DFT results

## Ba1 Fe1 Mn2 O9 Si2 (C2)
r2SCAN+U shifted to the HSE06 gap results
zero-frequency electronic refractive index: 1.90
electronic part of the relative permittivity (εel): 3.59
n(589 nm): 2.00
double refraction at long wavelengths: 0.078
birefringence Δn at 589 nm: 0.144
photon energy at which the direct absorption coefficient reaches 1 μm⁻¹: 2.31 eV

## Ge6 Mg1 V6 (P6/mmm)
r2SCAN meta-GGA results
C11: 278 GPa
C12: 95.7 GPa
C13: 73.0 GPa
C33: 262 GPa
C44: 79.2 GPa

## Ag2 Au5 Ge2 (P-1)
r2SCAN meta-GGA results
free-carrier plasma energy without interband screening: 4.66 eV
lowest principal unscreened plasma frequency: 3.57 eV
plasmonic quality factor −ε1/ε2 at 633 nm: 0.65
solar absorptance αs (opaque): 30 %
visible transmittance T_vis at a film thickness of 10 nm: 21 %
hyperbolic spectral bandwidth Δ(ħω): 0.00 eV

## Mg6Ir2Pt (P-3m1)
r2SCAN meta-GGA results
modulus of rigidity: 49.1 GPa
modulus of elasticity: 126 GPa
negative ratio of transverse to axial strain: 0.28
mass density: 8.11 g/cm3
incompressibility K: 95.6 GPa
elastic anisotropy (universal index): 1.2